Simulation summary

Task: estimate the DD-r2SCAN result for substitutional osmium on the silicon site (Os<sub>Si</sub>) in β-silicon nitride (P6<sub>3</sub>/m, No. 176) (net spin moment: 0 μB for charge -2, 1 μB for charge -3) (remark: one charge is never the lowest (negative U); the spin is unsure).
Answer: (2-/3-) level relative to the valence band maximum 4.63 eV and (2-/3-) level's depth below the conduction band minimum 2.32 eV

Q: What does r²SCAN give for an O atom (bonded to 3 Ga; 3.67 Å from the defect) at an O vacancy holding one H (charge -1; as H on metal; the missing O was bonded to 3 Ga; nearest metals Ga at 1.8 Å, Ga at 1.9 Å, Ga at 2.4 Å, Ga at 3.3 Å and Ga at 3.6 Å) in amorphous Ga<sub>2</sub>O<sub>3</sub> (remark: not checked against measurements; a learned potential made the glass; metals trap two of the electrons, and in HSE06 such forms are almost never as stable as charge +1; without the cell's charged background, about 0.2 eV higher per unit of positive charge; with the core hole its sign may differ)?
A: The initial-state chemical shift of the O 1s binding energy from its mean in the defect-free film is -0.35 eV and the ΔE<sub>B</sub>(O 1s, initial state) with respect to the same site in the defect-free cell is 0.01 eV.

Task: estimate the r2SCAN+rVV10 result for an isolated W adatom on W(110) with 0.25 ML of Mg substituted into the surface layer (remark: the added element's arrangement is assumed).
Answer: shortest interatomic distance to W at the equilibrium adsorption site (lowest in energy) 2.48 angstrom, adatom z coordinate at its ground-state site, with the clean surface's topmost atom at z = 0 1.12 angstrom, Bader partial charge at the energetically preferred site -0.52 e and absolute value of the Hirshfeld-projected spin moment on the adatom, most stable site 0.00 Bohr magnetons

Q: What does scalar-relativistic r2SCAN give for an isolated pair of neutral B and I atoms (lowest electronic state found)?
A: The E(HOMO) at a distance of 1.8 Å is -5.27 eV and the E(HOMO) at a distance of 2 Å is -5.93 eV.